Simulation summary

crystal; symmetry; system; theory; remark; result
TiW2; No. 65; (001)-plane biaxial strain: +1.5%; r²SCAN+rVV10; -; "N(E) within ~0.2 eV of EF 0.914 states/eV per atom; strain energy 7.068 meV/atom; average of the two in-plane principal stresses (tension taken as positive) 4.552 GPa"
Ir4ZrGa3; No. 229; -; DFT (PBEsol); -; N(E) within ~0.2 eV of EF 0.615 states/eV per atom
SrFeCO2; No. 123; -0.75% [001] uniaxial strain; DFT (PBEsol); -; "N(E) within ~0.2 eV of EF 0.339 states/eV per atom; spin polarization near the Fermi level -2.72 %; largest atomic spin magnetic moment 2.029 μ_B"
L12 Ni3Pt; No. 221; -; DFT (r2SCAN); -; "N(E) within ~0.2 eV of EF 1.244 states/eV per atom; average Fermi velocity 2.928 10⁵ m/s; spin polarization near the Fermi level -75.39 %; largest atomic spin magnetic moment 0.852 μ_B"
TaVN; No. 129; -; DFT (PBEsol); -; "N(E) within ~0.2 eV of EF 0.430 states/eV per atom; arithmetic mean of the Voigt and Reuss shear moduli 165.7 GPa; polycrystalline Young's modulus (Hill) 420.3 GPa; single-crystal elastic constant C11 538.2 GPa; single-crystal elastic constant C12 241.3 GPa; single-crystal elastic constant C13 169.0 GPa"
AgAlOSe; No. 25; external pressure of 2 GPa; PBE+D3(BJ); -; "N(E) within ~0.2 eV of EF 0.319 states/eV per atom; average Fermi velocity 4.833 10⁵ m/s"
RuSi2; No. 225; -; DFT-LDA; -; "N(E) within ~0.2 eV of EF 0.726 states/eV per atom; average Fermi velocity 5.808 10⁵ m/s"
Pd3Ag3Sn2; No. 25; -; DFT (r2SCAN); -; N(E) within ~0.2 eV of EF 0.353 states/eV per atom
Ru3Co5; No. 25; (010)-plane biaxial strain: +3%; DFT (PBE); -; N(E) within ~0.2 eV of EF 1.594 states/eV per atom
ScGe2InTe5; No. 156; -; DFT (PBE); -; N(E) within ~0.2 eV of EF 0.415 states/eV per atom
ordered GaP0.5Sb0.5; No. 160; -; RPBE; -; N(E) within ~0.2 eV of EF 0.039 states/eV per atom
ordered W0.5Mo0.5PBr; No. 187; external pressure of 0.5 GPa; optB88-vdW; -; N(E) within ~0.2 eV of EF 0.988 states/eV per atom
hcp Cu; P63/mmc; -; DFT (PBEsol); -; "N(E) within ~0.2 eV of EF 0.325 states/eV per atom; average Fermi velocity 9.611 10⁵ m/s"
PdTaNbSe6; -; nanosheet, +2.4% equibiaxial in-plane strain; DFT (PBE); -; "N(E) within ~0.2 eV of EF 0.154 states/eV per atom; strain energy 11.95 meV/atom; mean in-plane stress (σxx + σyy)/2 (negative in compression) 2.024 N/m"
Zr2Nb3C2N3; No. 160; external pressure of 6 GPa; DFT (r2SCAN); -; N(E) within ~0.2 eV of EF 0.321 states/eV per atom
Co2PtNiSi4; Pm; at 6 GPa; DFT (PBE); -; N(E) within ~0.2 eV of EF 0.309 states/eV per atom
Mg2InPO2; I4/mmm; -; DFT (PBEsol); -; N(E) within ~0.2 eV of EF 0.121 states/eV per atom
Mn2GaAl2Si; No. 99; -; DFT (PBEsol); -; "N(E) within ~0.2 eV of EF 0.304 states/eV per atom; spin polarization near the Fermi level -1.33 %; largest atomic spin magnetic moment 1.904 μ_B"
RuCoSi4; R-3m; -; SCAN; -; N(E) within ~0.2 eV of EF 0.328 states/eV per atom
AlHfGeN; No. 187; external pressure of 1.5 GPa; DFT-LDA; -; N(E) within ~0.2 eV of EF 0.220 states/eV per atom
TiTaSi4; F222; at 16 GPa; DFT (PBE); -; N(E) within ~0.2 eV of EF 0.240 states/eV per atom
La2AgZnSb4; No. 115; -; DFT (PBE); -; N(E) within ~0.2 eV of EF 0.206 states/eV per atom
A7 Sb; -; (0001)-plane biaxial strain: +1%; PBE+D3(BJ); doubtful; N(E) within ~0.2 eV of EF 0.070 states/eV per atom
PbSi3C2Ge2; No. 8; (001)-plane biaxial strain: +0.5%; RPBE; -; N(E) within ~0.2 eV of EF 0.247 states/eV per atom
CoNiAu2Sn4; No. 12; (001)-plane biaxial strain: -3%; DFT (r2SCAN); -; "N(E) within ~0.2 eV of EF 0.436 states/eV per atom; strain energy 17.20 meV/atom; average of the two in-plane principal stresses (tension taken as positive) -4.756 GPa"
PbWSe4; No. 10; -; r²SCAN+rVV10; -; N(E) within ~0.2 eV of EF 0.310 states/eV per atom
GaSb; Pm-3m; -; PW91; -; N(E) within ~0.2 eV of EF 0.520 states/eV per atom
Co3NiTi2; Amm2; -; DFT (PBEsol); -; N(E) within ~0.2 eV of EF 1.141 states/eV per atom
Ca4Cu2PbBi; R-3m; on the lattice of Ca4Ag2PbBi; DFT (PBE); doubtful; N(E) within ~0.2 eV of EF 0.307 states/eV per atom
GaAlNP; Pmm2; +2% biaxial strain in the (001) plane; DFT (PBEsol); doubtful; N(E) within ~0.2 eV of EF 0.024 states/eV per atom
B2 CoGa; No. 221; -; DFT (PBEsol); -; "N(E) within ~0.2 eV of EF 0.614 states/eV per atom; average Fermi velocity 2.577 10⁵ m/s"
AuBiS2; No. 156; external pressure of 6 GPa; DFT-LDA; -; "N(E) within ~0.2 eV of EF 0.349 states/eV per atom; average Fermi velocity 3.885 10⁵ m/s"